| compound | space group | case | functional | result |
|---|---|---|---|---|
| NaBa3TaO6 | R-3c | Sb substituting for Ta, 1 in 4 | DFT (PBEsol) | ΔE_sub 4.79 eV |
| Al₂MnTi | P4/mmm | neutral Al-on-Mn antisite, supercell size: 32 atoms | DFT (PBEsol) | DOS within ~0.4 eV of E_F 0.745 states/eV per atom; spin polarisation in the vicinity of the Fermi level -22.48 %; net magnetic moment of the simulation cell (spin only) 16.17 μ_B; highest spin magnetic moment among all atomic sites 2.336 μ_B |
| GaInO₄Sr | Imma | - | r2SCAN+D3(BJ)-ATM | average volume per atom 13.7 Å^3/atom |
| Pb₃SSeTe | C2/m | (100)-oriented surface, 13.0 Å slab | r2SCAN meta-GGA | CBM depth below vacuum 3.64 eV |
| A15 IrTi₃ | Pm3̄n | substitutional Zn impurity at the Ir site, 1 in every 8 substituted | PET-OMat-S (machine-learned potential) | ΔE_sub 1.99 eV |
| BiPdSe | P3m1 | neutral Se-on-Pd antisite, supercell size: 27 atoms | DFT (PBEsol) | DOS within ~0.4 eV of E_F 0.451 states/eV per atom |
| AuLaS₂ | C2/m | (010)-oriented surface, 9.2 Å slab | DFT (PBEsol) | E_vac − E_VBM 5.23 eV |
| CoNi₂Te₂ | Ibam | (010)-oriented surface, 15.5 Å slab | HSE06 hybrid DFT | DOS within ~0.2 eV of E_F 0.368 states/eV per atom |